DFT results

r²SCAN+rVV10 run on monoclinic Cs3Ag2PuCl8 (C2/m) finished: energy above hull (E_hull) = 79 meV per atom, cohesive energy per atom = 3.50 eV atom⁻¹, ρ_calc = 4.03 g cm⁻³, heat of formation with spin-orbit effects included = -1.858 eV atom⁻¹
r2SCAN run on Y3Ga12Al (P4/mmm) finished: mean Bader atomic volume of yttrium = 15.5 Å^3, mean Bader atomic volume of gallium = 20.1 Å^3, mean Bader atomic volume of aluminum = 12.8 Å^3